Computed values

formula & system & method & remark & result \\
\hline
gas-phase dissociation RhCp(OH2) → Rh(OH2) + Cp & - & B2GP-PLYP-D3(BJ)//ωB97X-D3(BJ) & not checked against measurements; a ground state's spin is unsure & bond dissociation energy at 0 K 3.49 eV \\
surface reaction BBr(ads) → B(ads) + Br(ads) on Mo(110) & - & RPBE//rev-vdW-DF2 & - & activation barrier relative to the adsorbed reactant 0.19 eV \\
Al$_{0.67}$Sc$_{0.33}$N in the flat-layer P6_3/mmc-type hexagonal structure (planarity imposed), cation sites 6.25% occupied by Hf and 2.08% vacant for charge neutrality & no applied stress, one SQS realization with cell contents Al$_{28}$Sc$_{16}$Hf$_3$N$_{48}$ & r²SCAN+rVV10 & - & effective coordination of Al atoms 4.5; average bond distance of Al to its bonded neighbors 1.978 Å; effective coordination of Sc atoms 4.8; average bond distance of Sc to its bonded neighbors 2.111 Å; effective coordination of Hf atoms 4.7; average bond distance of Hf to its bonded neighbors 2.094 Å \\
breakdown of CH$_2$NH already adsorbed on Al/Rh-terminated RhAl(110) into CH$_2$* and NH* & - & optB88-vdW//rev-vdW-DF2 & the same calculation in rev-vdW-DF2 missed its lab check & activation barrier relative to the adsorbed reactant 0.96 eV; transition-state energy relative to the gas-phase reactant -0.37 eV \\
the Σ5 (210)[001] symmetric tilt grain boundary in fcc Ag & - & r2SCAN & - & r$_{void}$,max (void center to nearest nucleus) 2.20 Å \\
CH$_2$CH* → CH$_2$C* + H* on the Ni/Si-terminated NiSi(010) surface (lattice parameters b < a < c) & - & rev-vdW-DF2 & this method missed its lab check; the barrier may be too low, as DFT didn't follow the whole path & activation barrier relative to the adsorbed reactant 0.98 eV \\
gas-phase reaction TaCl(NMe2)4 → TaCl(NMe2)3 + NMe2 & - & a collision-limit estimate on CCSD(T)//PBE0-D3(BJ) & not checked against measurements & maximum possible log10 k∞ at 200 °C, k∞ in s⁻¹ -13.6; maximum possible log10 k∞ at 300 °C, k∞ in s⁻¹ -7.7; maximum possible log10 k∞ at 400 °C, k∞ in s⁻¹ -3.6 \\
wurtzite Al0.67Sc0.33N with Si on 8.33% of the cation sites and C on 8.33% of the anion sites & stress-free, one quasi-random Al28Sc16Si4C4N44 cell & LDA & not checked against measurements & unit-cell edge length a 3.252 Å; unit-cell edge c 4.877 Å \\